DFT results

[Stillinger-Weber (force field)] ordered Cd₀.₅Zn₀.₅Se₀.₅Te₀.₅ in No. 160, (101̄0) biaxial strain, ε = +0.8%: volume = 28.3 Å³/atom
[HSE06] half-Heusler ZrPtSn: theoretical E_gap = 1.33 eV
[vdW-DF2] CdZn4Se5 in R3m, -1.5% biaxial strain in the (0001) plane: volume = 26.7 Å³/atom
[HSE06] BeSiB in No. 216: density of states within about 0.2 eV of the Fermi energy = 0.316 states/eV per atom, average vF = 10.95 10⁵ m/s